Crystal & Space group & System & Functional & Remark & Result & expt. \\
\hline
VPd3Te8 & C2/m & - & HSE & not the ground state; doubtful: the cells may be in different spin or electronic states, so their differences needn't come from the stated change & maximum spin magnetic moment on a single atom 2.366 μB & - \\
MnSrTeO6 & No. 149 & - & r²SCAN+rVV10 & - & hole conductivity effective mass (directional harmonic mean) 2.778 m₀; maximum spin magnetic moment on a single atom 2.623 μB & - \\
rhombohedral AlLaO3 & No. 167 & substitutional Ta impurity at the Al site, 1 in 8 & r²SCAN & doubtful: differences from other cells or methods may come from unequal k-meshes, smearings or other settings & maximum spin magnetic moment on a single atom 0.680 μB & - \\
Al6PtLa2Si4 & No. 166 & substitutional Ga impurity at the Si site (site 1 of 2), 1 in 16 & r²SCAN & - & electronic density of states near the Fermi level (within about 0.4 eV) 0.255 states/eV per atom & - \\
InAu2Lu2 & No. 127 & (100) face, 3.9 Å film & r²SCAN & - & average nearest-neighbor distance 2.916 Å; slab thickness between the outermost nuclei 2.612 Å; smallest interatomic separation 2.855 Å & - \\
Ag2LiPt5 & No. 69 & - & GGA-PBEsol & doubtful: it relaxed to a cell whose proportions differ from the given one's by over 8% & electronic density of states near the Fermi level (within about 0.4 eV) 0.612 states/eV per atom & - \\
Hf2TiCu4Si4 & C2/m & - & r²SCAN & - & unit-cell edge length a 7.369 Å; b-axis length 12.85 Å; c lattice constant 3.892 Å & - \\
NbO-type WN & - & (110) face, 12.5 Å film & r²SCAN & - & vacuum work function 3.64 eV & WN (phase not stated): work function = 5 eV (capacitor top electrode material) \\
Ir7Si & No. 225 & - & OFR2 & - & electronic density of states near the Fermi level (within about 0.4 eV) 0.810 states/eV per atom & - \\
B6P5N & No. 189 & - & r²SCAN+rVV10 & doubtful: the cell and its end members may not have kept one structure & E_mix (ref. BN and BP, both P63/mmc) 156.1 meV per atom & - \\
Sr5Cu3 & Fmmm & - & BEEF-vdW & - & electronic density of states near the Fermi level (within about 0.4 eV) 0.709 states/eV per atom & - \\
Pt3Mo7W2 & No. 6 & - & MGGAC & - & electronic density of states near the Fermi level (within about 0.4 eV) 0.802 states/eV per atom & - \\
Rb3RhCl2F4 & C2/m & - & GGA-PBEsol & - & average volume per atom 24.7 Å3/atom & - \\
Fe6Al2GaB6 & C2/m & - & MACE-MPA-0 (machine-learned potential) & - & VRH shear modulus G 139.8 GPa; E_Hill 342.2 GPa; highest zone-center phonon frequency of the computed cell 871.1 1/cm; E_mix (ref. Fe2AlB2 and Fe2GaB2, both Cmmm) 5.477 meV per atom; Poisson's ratio (Voigt–Reuss–Hill average) 0.224; vL (polycrystal) 7.708 km s⁻¹ & - \\
tetragonal CdCu2GeSe4 & - & substitutional Sb impurity at the Cd site, 1 in 5 & GGA-PBEsol & doubtful: the moment doesn't fit the electron count, so bands are partly filled on this k-mesh & total magnetic moment per cell 0.880 μB; maximum spin magnetic moment on a single atom 0.151 μB & - \\
EuHBr & No. 129 & - & HSE & - & theoretical largest spacing between adjacent energy levels near the Fermi level 2.199 eV; theoretical energy gap between occupied and unoccupied states 2.199 eV; maximum spin magnetic moment on a single atom 6.827 μB & - \\